| compound | case | functional | remark | result |
|---|---|---|---|---|
| PO on the (0001) surface of ruthenium | - | r²SCAN+rVV10//rev-vdW-DF2 | the same calculation in rev-vdW-DF2 missed its lab check | formation energy (against H2O(g), PH3(g) and H2(g)) -2.19 eV |
| V_O in low-density a-InGaZnO4 (5.24 g/cm³) | mean over 7 sites with 1 In + 1 Ga + 1 Zn around the O site, Fermi level at the conduction band minimum, against ½O2 | hybrid DFT (HSE06) | a learned potential made the glass; not checked against measurements | formation energy (charge +2) 4.05 eV |